Computed values

compound	space group	case	method	remark	result	measured
Y4C7	P21/c, #14	H_i	a hydrogen-like model (on r2SCAN's band mass)	a hydrogen-like estimate	E_C − E_D 0.00 eV; min(E_T − E_V, E_C − E_T) for the deepest defect level 0.00 eV	-
BaLaTe4	C2/m, #12	-	r2SCAN+rVV10	-	average volume per atom 36.0 Å3/atom	-
γ-Fe2WO6	-	-	r2SCAN+U	-	theoretical density 6.82 g cm⁻³; energy relative to competing phases 10 meV per atom	-
Mg8Sc15GaO32	R-3m, #166	-	r2SCAN0	-	net magnetization 0.00 μB per atom	-
K2SiAs2	Ibam, #72	-	DFT (r2SCAN)	-	high-frequency dielectric constant ε_∞ (r2SCAN) 5.62	-
AgMg2F5	Cmcm, #63	-	DFT (r2SCAN)	-	calculated band-gap energy 2.78 eV	-
Cs6MgTe4	P63mc	-	r2SCAN+rVV10	-	shear modulus μ 6 GPa; Young's modulus of elasticity 16 GPa	-
WAs2Te2O10	C2/c, #15	-	hybrid DFT (HSE06)	-	calculated direct gap E_g^dir 3.65 eV	-
Gd3AlO(1 1 1) surface	Pm-3m, #221	slab: large	the study of adsorption in HSE06+D4 (starting from r2SCAN's structures)	-	CO adsorption energy (HSE06+D4) -2.83 eV	-
Hf3TcIn2	P4/mmm	-	DFT (r2SCAN)	-	bulk modulus B_0 115 GPa	-
Ge3As2Se6	R-3m	-	vdW-DF-cx	-	net magnetization 0.00 μB per atom	-
chalcopyrite CuAlTe2(1 1 0) surface	-	-	band alignment (HSE06, as a correction to r2SCAN+rVV10)	-	lower of the electron and hole barrier heights from silicon calculated with HSE06 -0.06 eV; HSE06 hole injection barrier from silicon at the most stable surface -0.06 eV; electron barrier height Φ_e from Si at the most stable surface calculated with HSE06 1.18 eV	-
Nb2Be17	R-3m	-	DFT (r2SCAN)	-	average volume per atom 8.8 Å3/atom	-
Sc4AgCd3	P4/mmm, #123	-	DFT (r2SCAN)	-	average energy of a set of vacancies 1.34 eV	-
CaZnPb	P63/mmc, #194	-	DFT (r2SCAN)	-	net magnetization 0.00 μB per atom	-
Co2Al5	P63/mmc	-	DFT (r2SCAN)	-	E_form -0.41 eV per atom	formation enthalpy = -294 kJ/mol (ε)
α′-Eu2SiO4(0 1 3) surface	-	-	DFT (r2SCAN)	-	surface energy γ 0.82 J/m2	-
ordered Hg0.25Zn0.75O	Pmn21, #31	In_Hg	the study of a defect (r2SCAN, against HSE06's band edges)	-	ΔE_f of the defect at midgap under optimal growth conditions for its formation -0.68 eV; E_form (lowest-energy defect site, midgap E_F, growth conditions favouring the defect) -0.68 eV	-
ordered MgSe0.8S0.2(1 3 0) surface	Cmc21, #36	-	DFT (r2SCAN)	-	surface energy γ 0.53 J/m2	-
Sr3GaGe3	Imm2	-	r2SCAN+rVV10	-	shear modulus μ 34 GPa; Young's modulus of elasticity 83 GPa	-
CuZnGaSe3	Cm, #8	-	the study of doping limits (r2SCAN, against HSE06's band edges)	-	n-type pinning energy below the CBM 0.32 eV; p-type pinning level E_pin − E_VBM -0.07 eV	-
RuZn8Si7Sb16(1 0 6) surface	I-4, #82	-	DFT (r2SCAN)	may be polar	surface energy γ 0.66 J/m2	-
Ag4Cd3Sn	Pmma, #51	-	DFT (r2SCAN)	-	bulk modulus B_0 77 GPa	-
BaFeF5(0 0 1) surface	P212121, #19	-	r2SCAN+rVV10	about 1.3 eV more on a face of like energy	VBM depth below vacuum (semi-local functional) 6.45 eV; CBM depth below vacuum (semi-local functional) 3.87 eV	-
Sc6Pt5(1 2 3) surface	Immm, #71	-	r2SCAN+rVV10	-	surface energy γ 1.53 J/m2	-
double perovskite La2MnTiO6	-	neutral V_O	r2SCAN+U	-	vacancy-induced change in total magnetic moment 0.00 Bohr magnetons	-
thortveitite-type Zn2V2O7(1 1 0) surface	-	-	DFT (r2SCAN)	-	ΔE_ads of undissociated H2 at the r²SCAN level -0.09 eV	-
CoB12S11O54	P1, #1	-	r2SCAN+rVV10	-	E_form -1.72 eV per atom	-
Pd9Te4(1 1 0) surface	P21/c, #14	-	DFT (r2SCAN)	-	work function φ 4.75 eV	-
Ca3Mg	P4/mmm, #123	-	DFT (r2SCAN)	-	average volume per atom 37.4 Å3/atom	-
Ag8In2Ga	C2/m, #12	-	DFT (r2SCAN)	-	theoretical density 9.72 g cm⁻³; energy relative to competing phases 28 meV per atom; E_coh 2.79 eV per atom; DOS at E_F 0.28 per eV per atom	-
HfZr26P27	Fm-3m, #225	-	DFT (r2SCAN)	-	theoretical density 5.63 g cm⁻³; energy relative to competing phases 45 meV per atom; E_coh 6.06 eV per atom; DOS at E_F 0.40 per eV per atom	-